First-principles data

Crystal; System; Theory; Remark; Result
gas-phase reaction Ge(NMe2)4 → Ge(NMe2)3 + NMe2; -; a collision-limit estimate on CCSD(T)//PBE0-D3(BJ); not checked against measurements; "upper-limit estimate of log10(k_∞ / s⁻¹) at T = 200 °C -13.9; upper-limit estimate of log10(k_∞ / s⁻¹) at T = 300 °C -7.8; upper-limit estimate of log10(k_∞ / s⁻¹) at T = 400 °C -3.6"
gas-phase reaction PH2(tBu) → PH2 + tBu; -; a collision-limit estimate on PBE0-D3(BJ); not checked against measurements; "upper-limit estimate of log10(k_∞ / s⁻¹) at T = 200 °C -9.2; upper-limit estimate of log10(k_∞ / s⁻¹) at T = 300 °C -4.2; upper-limit estimate of log10(k_∞ / s⁻¹) at T = 400 °C -0.8"
the gas-phase reaction Al(iPr-fmd)3 → Al(iPr-fmd)2 + iPr-fmd; iPr-fmd: N,N'-diisopropylformamidinato; a collision-limit estimate on r2SCAN-D4//PBE0-D3(BJ); not checked against measurements; "upper-limit estimate of log10(k_∞ / s⁻¹) at T = 200 °C -25.5; upper-limit estimate of log10(k_∞ / s⁻¹) at T = 300 °C -17.0; upper-limit estimate of log10(k_∞ / s⁻¹) at T = 400 °C -11.1"
the gas-phase reaction AsH2(SH) → AsH2 + SH; -; a collision-limit estimate on ωB97M(2)//PBE0-D3(BJ); not checked against measurements; "upper-limit estimate of log10(k_∞ / s⁻¹) at T = 200 °C -11.0; upper-limit estimate of log10(k_∞ / s⁻¹) at T = 300 °C -6.1; upper-limit estimate of log10(k_∞ / s⁻¹) at T = 400 °C -2.7"
gas-phase reaction [GaH2(SMe)]2 → 2 GaH2(SMe); -; a collision-limit estimate on CCSD(T)//PBE0-D3(BJ); not checked against measurements; "upper-limit estimate of log10(k_∞ / s⁻¹) at T = 200 °C 3.1; upper-limit estimate of log10(k_∞ / s⁻¹) at T = 300 °C 5.8; upper-limit estimate of log10(k_∞ / s⁻¹) at T = 400 °C 7.8"
gas-phase reaction BiH2Ph → BiH2 + Ph; -; a collision-limit estimate on PBE0-D3(BJ); not checked against measurements; "upper-limit estimate of log10(k_∞ / s⁻¹) at T = 200 °C -8.2; upper-limit estimate of log10(k_∞ / s⁻¹) at T = 300 °C -3.7; upper-limit estimate of log10(k_∞ / s⁻¹) at T = 400 °C -0.5"
gas-phase reaction ZrEtCl3 → ZrEtCl2 + Cl; -; a collision-limit estimate on ωB97M-V//PBE0-D3(BJ); not checked against measurements; "upper-limit estimate of log10(k_∞ / s⁻¹) at T = 200 °C -37.7; upper-limit estimate of log10(k_∞ / s⁻¹) at T = 300 °C -28.2; upper-limit estimate of log10(k_∞ / s⁻¹) at T = 400 °C -21.5"
gas-phase reaction TaF4(OEt) → TaF4 + OEt; -; a collision-limit estimate on ωB97M-V//PBE0-D3(BJ); not checked against measurements; "upper-limit estimate of log10(k_∞ / s⁻¹) at T = 200 °C -28.7; upper-limit estimate of log10(k_∞ / s⁻¹) at T = 300 °C -20.3; upper-limit estimate of log10(k_∞ / s⁻¹) at T = 400 °C -14.3"
gas-phase reaction AlCl2(hfac) → AlCl2 + hfac; hfac: hexafluoroacetylacetonato; a collision-limit estimate on PBE0-D3(BJ); not checked against measurements; "upper-limit estimate of log10(k_∞ / s⁻¹) at T = 200 °C -40.2; upper-limit estimate of log10(k_∞ / s⁻¹) at T = 300 °C -29.5; upper-limit estimate of log10(k_∞ / s⁻¹) at T = 400 °C -21.9"
gas-phase reaction SiHMe(OEt)2 → SiMe(OEt)2 + H; -; a collision-limit estimate on CCSD(T)//PBE0-D3(BJ); not checked against measurements; "upper-limit estimate of log10(k_∞ / s⁻¹) at T = 200 °C -27.4; upper-limit estimate of log10(k_∞ / s⁻¹) at T = 300 °C -19.7; upper-limit estimate of log10(k_∞ / s⁻¹) at T = 400 °C -14.3"
the gas-phase reaction SeH(NH2) → SeH + NH2; -; a collision-limit estimate on CCSD(T)//PBE0-D3(BJ); not checked against measurements; "upper-limit estimate of log10(k_∞ / s⁻¹) at T = 200 °C -8.1; upper-limit estimate of log10(k_∞ / s⁻¹) at T = 300 °C -3.7; upper-limit estimate of log10(k_∞ / s⁻¹) at T = 400 °C -0.6"
gas-phase reaction Cr(hfac)3 → Cr(hfac)2 + hfac; hfac: hexafluoroacetylacetonato; a collision-limit estimate on ωB97M(2)//PBE0-D3(BJ); not checked against measurements; "upper-limit estimate of log10(k_∞ / s⁻¹) at T = 200 °C -16.2; upper-limit estimate of log10(k_∞ / s⁻¹) at T = 300 °C -9.5; upper-limit estimate of log10(k_∞ / s⁻¹) at T = 400 °C -4.8"
the gas-phase reaction In(NH2)(NMe2)2 → In(NMe2)2 + NH2; -; a collision-limit estimate on ωB97M(2)//PBE0-D3(BJ); not checked against measurements; "upper-limit estimate of log10(k_∞ / s⁻¹) at T = 200 °C -15.6; upper-limit estimate of log10(k_∞ / s⁻¹) at T = 300 °C -9.8; upper-limit estimate of log10(k_∞ / s⁻¹) at T = 400 °C -5.8"
gas-phase reaction Mo(CO)5(CNMe) → Mo(CO)4(CNMe) + CO; CNMe: methyl isocyanide; a collision-limit estimate on ωB97M(2)//PBE0-D3(BJ); not checked against measurements; "upper-limit estimate of log10(k_∞ / s⁻¹) at T = 200 °C 1.0; upper-limit estimate of log10(k_∞ / s⁻¹) at T = 300 °C 4.2; upper-limit estimate of log10(k_∞ / s⁻¹) at T = 400 °C 6.4"
gas-phase reaction ReI → Re + I; -; a collision-limit estimate on CCSD(T)//PBE0-D3(BJ); "not checked against measurements; a ground state's spin is unsure"; "upper-limit estimate of log10(k_∞ / s⁻¹) at T = 200 °C -6.7; upper-limit estimate of log10(k_∞ / s⁻¹) at T = 300 °C -3.1; upper-limit estimate of log10(k_∞ / s⁻¹) at T = 400 °C -0.6"
gas-phase reaction MgCp(SH) → MgCp + SH; -; a collision-limit estimate on r2SCAN-D4//PBE0-D3(BJ); not checked against measurements; "upper-limit estimate of log10(k_∞ / s⁻¹) at T = 200 °C -22.1; upper-limit estimate of log10(k_∞ / s⁻¹) at T = 300 °C -15.4; upper-limit estimate of log10(k_∞ / s⁻¹) at T = 400 °C -10.7"
gas-phase reaction BH2(OMe) → BH2 + OMe; -; a collision-limit estimate on ωB97M-V//PBE0-D3(BJ); not checked against measurements; "upper-limit estimate of log10(k_∞ / s⁻¹) at T = 200 °C -46.3; upper-limit estimate of log10(k_∞ / s⁻¹) at T = 300 °C -35.0; upper-limit estimate of log10(k_∞ / s⁻¹) at T = 400 °C -27.0"
gas-phase reaction B(CF3)Cl2 → BCl2 + CF3; -; a collision-limit estimate on PBE0-D3(BJ); not checked against measurements; "upper-limit estimate of log10(k_∞ / s⁻¹) at T = 200 °C -25.1; upper-limit estimate of log10(k_∞ / s⁻¹) at T = 300 °C -17.5; upper-limit estimate of log10(k_∞ / s⁻¹) at T = 400 °C -12.1"
gas-phase reaction Ga(NHMe)3 → Ga(NHMe)2 + NHMe; -; a collision-limit estimate on PBE0-D3(BJ); not checked against measurements; "upper-limit estimate of log10(k_∞ / s⁻¹) at T = 200 °C -16.6; upper-limit estimate of log10(k_∞ / s⁻¹) at T = 300 °C -10.3; upper-limit estimate of log10(k_∞ / s⁻¹) at T = 400 °C -5.9"
gas-phase reaction Nb(OEt)5 → Nb(OEt)4 + OEt; -; a collision-limit estimate on ωB97M-V//PBE0-D3(BJ); not checked against measurements; "upper-limit estimate of log10(k_∞ / s⁻¹) at T = 200 °C -19.6; upper-limit estimate of log10(k_∞ / s⁻¹) at T = 300 °C -12.5; upper-limit estimate of log10(k_∞ / s⁻¹) at T = 400 °C -7.5"
the gas-phase reaction [InH2Cl]2 → 2 InH2Cl; -; a collision-limit estimate on PBE0-D3(BJ); not checked against measurements; "upper-limit estimate of log10(k_∞ / s⁻¹) at T = 200 °C 3.8; upper-limit estimate of log10(k_∞ / s⁻¹) at T = 300 °C 6.3; upper-limit estimate of log10(k_∞ / s⁻¹) at T = 400 °C 8.0"
gas-phase reaction SiCl(NH2)3 → Si(NH2)3 + Cl; -; a collision-limit estimate on PBE0-D3(BJ); not checked against measurements; "upper-limit estimate of log10(k_∞ / s⁻¹) at T = 200 °C -36.4; upper-limit estimate of log10(k_∞ / s⁻¹) at T = 300 °C -27.1; upper-limit estimate of log10(k_∞ / s⁻¹) at T = 400 °C -20.5"
gas-phase reaction SnMe3(OSiH3) → SnMe3 + OSiH3; -; a collision-limit estimate on CCSD(T)//PBE0-D3(BJ); not checked against measurements; "upper-limit estimate of log10(k_∞ / s⁻¹) at T = 200 °C -30.1; upper-limit estimate of log10(k_∞ / s⁻¹) at T = 300 °C -21.7; upper-limit estimate of log10(k_∞ / s⁻¹) at T = 400 °C -15.7"
gas-phase reaction PH2(SMe) → PH2 + SMe; -; a collision-limit estimate on r2SCAN-D4//PBE0-D3(BJ); not checked against measurements; "upper-limit estimate of log10(k_∞ / s⁻¹) at T = 200 °C -10.0; upper-limit estimate of log10(k_∞ / s⁻¹) at T = 300 °C -5.1; upper-limit estimate of log10(k_∞ / s⁻¹) at T = 400 °C -1.7"
gas-phase reaction GaMeF2 → GaF2 + Me; -; a collision-limit estimate on r2SCAN-D4//PBE0-D3(BJ); not checked against measurements; "upper-limit estimate of log10(k_∞ / s⁻¹) at T = 200 °C -15.5; upper-limit estimate of log10(k_∞ / s⁻¹) at T = 300 °C -9.7; upper-limit estimate of log10(k_∞ / s⁻¹) at T = 400 °C -5.6"
gas-phase reaction Te(tBu)2 → Te(tBu) + tBu; -; a collision-limit estimate on ωB97M-V//PBE0-D3(BJ); "not checked against measurements; spin-orbit coupling is treated only roughly"; "upper-limit estimate of log10(k_∞ / s⁻¹) at T = 200 °C -0.3; upper-limit estimate of log10(k_∞ / s⁻¹) at T = 300 °C 3.3; upper-limit estimate of log10(k_∞ / s⁻¹) at T = 400 °C 5.8"
the gas-phase reaction Zr(NMe2)3(OAc) → Zr(NMe2)3 + OAc; -; a collision-limit estimate on ωB97M-V//PBE0-D3(BJ); "not checked against measurements; the functionals disagree widely"; "upper-limit estimate of log10(k_∞ / s⁻¹) at T = 200 °C -41.9; upper-limit estimate of log10(k_∞ / s⁻¹) at T = 300 °C -31.1; upper-limit estimate of log10(k_∞ / s⁻¹) at T = 400 °C -23.6"
gas-phase reaction InCl2(dmp) → InCl2 + dmp; dmp: 3-dimethylaminopropyl; a collision-limit estimate on ωB97M-V//PBE0-D3(BJ); not checked against measurements; "upper-limit estimate of log10(k_∞ / s⁻¹) at T = 200 °C -17.6; upper-limit estimate of log10(k_∞ / s⁻¹) at T = 300 °C -10.8; upper-limit estimate of log10(k_∞ / s⁻¹) at T = 400 °C -6.1"
gas-phase reaction NbF5(PH3) → NbF5 + PH3; -; a collision-limit estimate on ωB97M-V//PBE0-D3(BJ); not checked against measurements; "upper-limit estimate of log10(k_∞ / s⁻¹) at T = 200 °C 12.2; upper-limit estimate of log10(k_∞ / s⁻¹) at T = 300 °C 13.1"
gas-phase reaction Ge(NH2)2 → Ge(NH2) + NH2; -; a collision-limit estimate on CCSD(T)//PBE0-D3(BJ); not checked against measurements; "upper-limit estimate of log10(k_∞ / s⁻¹) at T = 200 °C -20.7; upper-limit estimate of log10(k_∞ / s⁻¹) at T = 300 °C -14.0; upper-limit estimate of log10(k_∞ / s⁻¹) at T = 400 °C -9.4"
the gas-phase reaction ZnH(NMe2) → Zn(NMe2) + H; -; a collision-limit estimate on ωB97M(2)//PBE0-D3(BJ); not checked against measurements; "upper-limit estimate of log10(k_∞ / s⁻¹) at T = 200 °C -21.2; upper-limit estimate of log10(k_∞ / s⁻¹) at T = 300 °C -14.5; upper-limit estimate of log10(k_∞ / s⁻¹) at T = 400 °C -9.9"
gas-phase reaction MoCl(OH)4 → MoCl(OH)3 + OH; -; a collision-limit estimate on ωB97M-V//PBE0-D3(BJ); not checked against measurements; "upper-limit estimate of log10(k_∞ / s⁻¹) at T = 200 °C -14.9; upper-limit estimate of log10(k_∞ / s⁻¹) at T = 300 °C -9.2; upper-limit estimate of log10(k_∞ / s⁻¹) at T = 400 °C -5.2"